Computed values

La solute at the Σ9(221)[11̄0] STGB in bcc Mo (1 solute atom per 0.89 nm²) was studied in DFT (r2SCAN) (remark: not checked against measurements), where its surface segregation energy from a substitutional site in bulk Mo, solute at its most stable site on either fracture surface (negative if bound) equals -5.61 eV.